Within PBE0, Al on Zr's site next to W on Hf's site in HfZrO4 in Pc (an ordered alloy) is found to have a binding energy (positive if they attract) (Al_Zr(0) + W_Hf(+2) → Al_Zr–W_Hf(+2)) of 0.39 eV, a binding energy (positive if they attract) (Al_Zr(-1) + W_Hf(+2) → Al_Zr–W_Hf(+1)) of 0.67 eV, a binding energy (positive if they attract) (Al_Zr(-1) + W_Hf(+1) → Al_Zr–W_Hf(0)) of 0.38 eV, a binding energy (positive if they attract) (Al_Zr(-1) + W_Hf(0) → Al_Zr–W_Hf(-1)) of 0.06 eV, a binding energy (positive if they attract) (Al_Zr(-1) + W_Hf(-1) → Al_Zr–W_Hf(-2)) of 0.12 eV and a binding energy (positive if they attract) (Al_Zr(-1) + W_Hf(-2) → Al_Zr–W_Hf(-3)) of 0.08 eV.